Compound  System  Method  Remark  E$_B$(Rh 3d5/2) (E$_F$ = 0, calibrated to one experimental line) [eV]  XPS chemical shift of Rh 3d5/2 from the substrate component [eV]
clean Rh(111)  surface Rh atom (bonded to 9 Rh, and to W of the adsorbate; 0.1 Å below the adsorbate-free surface's top heavy atom) beside intact adsorbed WCl5, 1.01 nm⁻² coverage  PBEsol ΔSCF on r2SCAN+rVV10 geometries  its lab check passed, but had no case like this; includes a rearrangement of the slab; may be in another magnetic state; at best metastable, as a reacted form is lower  307.07  -0.15